compound; symmetry; system; functional; Li nearest-neighbour distance at the dislocation core (q = -3) [Å]; Löwdin Q(Li), core site, charge state -3 [e]; separation between the most favourable binding site and the centre of the dislocation core in charge state -3 [Å]; excess Voronoi volume, in the undecorated dislocation core, of the lowest-energy site for defect charge -3 [%]
gallium monoarsenide; F-43m; Li interstitial at the As-core 90° Shockley partial dislocation, Burgers vector 1/6⟨112⟩, line along ⟨110⟩, glide plane (111), core structure: glide set, with the double-period reconstruction, one defect per 16.0 Å of line; DFT-r2SCAN; 2.40; 0.73; 1.9; 4.4